When a tin cluster of 4 atoms on Ru(0001) precovered with a complete H layer in fcc threefold hollows (minimum-energy configuration found, non-reacted with the surface) is calculated with DFT-PBEsol (remark: the same calculation in r2SCAN+rVV10 missed its lab check; the program warned about an electronic state), the binding energy per atom against free atoms (positive if bound) is 3.87 eV.
When Rh_6 on fully CH$_3$-terminated Si(111) (one CH$_3$ on each top Si atom) (minimum-energy configuration found, non-reacted with the surface) is calculated with HSE06+D3(BJ)//r²SCAN+rVV10 (remark: the same calculation in r2SCAN+rVV10 missed its lab check; an atom lies within the surface; the lowest form lies wholly beneath the top layer; the flat form isn't level), the binding energy per atom against free atoms (positive if bound) is 5.31 eV and the energy to split into adsorbed clusters of 4 and 2 atoms is 1.53 eV.
We ran DFT-PBEsol on a cluster of 2 tin atoms on an octahedrally coordinated (1T) PtSe$_2$ monolayer (minimum-energy configuration found, non-reacted with the surface) (remark: the same calculation in r2SCAN+rVV10 missed its lab check; the program warned about an electronic state) and found that its binding energy per atom against free atoms (positive if bound) is 2.37 eV.
When a 4-atom Mg cluster on bare rutile TiO2(110) (lowest form found, unreacted with the surface) is calculated with HSE06+D3(BJ)//r²SCAN+rVV10 (remark: the same calculation in r2SCAN+rVV10 missed its lab check; depends on the slab's thickness), the binding energy per atom against free atoms (positive if bound) is 2.09 eV and the energy to split into adsorbed clusters of 2 and 2 atoms is -0.71 eV.
We ran rev-vdW-DF2 on the Sb_6 cluster on H-terminated 4H-SiC(0001) (one H per top-layer Si atom) (minimum-energy configuration found, non-reacted with the surface) (remark: the same calculation in r2SCAN+rVV10 missed its lab check) and found that its binding energy per atom against free atoms (positive if bound) is 2.48 eV, its energy to split into adsorbed clusters of 4 and 2 atoms is 1.23 eV and its energy to split into adsorbed clusters of 3 and 3 atoms is 2.75 eV.
When a cluster of 6 Rh atoms on the bare monoclinic ZrO$_2$($\bar{1}$11) surface (minimum-energy configuration found, non-reacted with the surface) is calculated with HSE06+D3(BJ)//r²SCAN+rVV10 (remark: the same calculation in r2SCAN+rVV10 missed its lab check), the binding energy per atom against free atoms (positive if bound) is 3.37 eV and the energy to split into adsorbed clusters of 4 and 2 atoms is 1.47 eV.
We ran DFT-PBEsol on a 6-atom Sn cluster on the bare, p(2×2)-reconstructed Ge(100) surface with buckled dimers (minimum-energy configuration found, non-reacted with the surface) (remark: the same calculation in r2SCAN+rVV10 missed its lab check; a larger cell may hold a lower, longer shape; rests on an intact structure that is metastable against reacting with the surface; the program warned about an electronic state; the flat form isn't level) and found that its binding energy per atom against free atoms (positive if bound) is 3.66 eV.
When a 2-atom Ta cluster on bare β-Si3N4(0001) (lowest form found, unreacted with the surface) is calculated with HSE06+D3(BJ)//r²SCAN+rVV10 (remark: the same calculation in r2SCAN+rVV10 missed its lab check; the surface is metastable, as it has a lower form; the flat form isn't level), the binding energy per atom against free atoms (positive if bound) is 7.66 eV.